Simulation summary

According to PBE0-D3(BJ)//ωB97X-D3(BJ), gaseous Ta(NEtMe)2 (name: bis(ethylmethylamido)tantalum) (remark: not checked against measurements) has a vertical ionisation energy (VIE) of 5.52 eV.